{"formula": "BiIn3S2Te4", "sg": "R3m", "xc": "r²SCAN+D3(BJ)", "lowest ω_opt(Γ) (< 0 if imaginary) [cm^-1]": -51.52}
{"formula": "Hf1 Pd2 Zr3", "sg": "P4mm", "xc": "BEEF-vdW", "near-Fermi-level density of states (DOS, window half-width ≈ 0.2 eV) [states/eV per atom]": 0.764}
{"formula": "O5 Si1 V2", "sg": "I41/amd", "case": "-4.5% uniaxial strain along [001], other dimensions held", "xc": "DFT (r2SCAN)", "maximum atom-resolved spin moment [Bohr magnetons]": 1.657, "uniaxial tensile stress (negative in compression) [GPa]": -12.26}
{"formula": "Cd4 S2 Se1 Te1", "sg": "I-4", "xc": "DFT (r2SCAN)", "harmonic mean of the directional hole effective masses [m_0]": 0.301}
{"formula": "CaNbNO2", "sg": "P4mm", "xc": "DFT (PBEsol)", "bulk modulus B [GPa]": 102}
{"formula": "BaIr2Sn2", "sg": "I4/mmm", "xc": "DFT (PBEsol)", "elastic tensor component C33 [GPa]": 101.3, "elastic tensor component C44 [GPa]": 47.68, "ν_H": 0.274, "longitudinal wave speed c_L in a polycrystal [km/s]": 3.624, "transverse wave speed c_T in a polycrystalline solid [km/s]": 2.023, "Debye temperature derived from elastic moduli [K]": 234.9}
{"formula": "Be2 Cd2 S3 Se1", "sg": "R3m", "case": "-1% uniaxial strain along [1-100]", "xc": "sX-LDA", "calculated bandgap [eV]": 2.17}
{"formula": "SnBeSe2", "sg": "P63mc", "xc": "DFT-LDA", "heat of formation [eV per atom]": -0.47}